Calculated properties

| Formula | Case | Functional | Remark | Result |
|---|---|---|---|---|
| Co substituted for a single top-layer N atom at the (100) face of TiN | Co displaced from the lattice site after relaxation | rev-vdW-DF2 | a lower state may have been missed | height of Co above the clean surface's top atoms 0.81 Å; displacement of Co from the lattice site 0.81 Å; distance from Co to the nearest Ti 2.40 Å; Bader charge of Co -1.03 e; change in the slab's magnetic moment 0.8 μB; largest displacement of a host atom 0.11 Å |
| the sublimation Mn2(C8H20O4Sb)4(s) → Mn2(C8H20O4Sb)4(g) | molecular crystal, space group P-1, 1 formula unit per primitive cell | rev-vdW-DF2 | this method missed its lab check on differences between like compounds; this functional's sublimation energies depend on the pseudopotentials | static sublimation energy (no vibrations) 260.4 kJ/mol; sublimation enthalpy at 298 K (estimated as the static energy minus 2RT) 255.4 kJ/mol; energy to separate the crystal into unrelaxed molecules 266.6 kJ/mol; energy change of a free molecule on relaxing from its shape in the crystal -6.3 kJ/mol |
| B on Si's site near the interface of SiO2 on Si(001) (model 2) | Si side of interface 1, d = 8.0 Å | HISS | one site in one model; shallow levels aren't counted | stable charge across the gap of Si -1 e |
| wurtzite GaN alloyed with Ca and Ti at 16.7% and 16.7% of the cation sites, respectively | 0% biaxially strained (0001) film, disorder represented by a single Ga32Ca8Ti8N48 SQS, concerted polarization flip through the flat-layered hexagonal structure | DFT-r2SCAN | not checked against measurements | switching barrier 382.7 meV per formula unit; energy of the reversed state relative to the start, with the dopants left in place 1.0 meV per formula unit; spontaneous polarization (half the charge switched along c) 120.1 μC/cm² |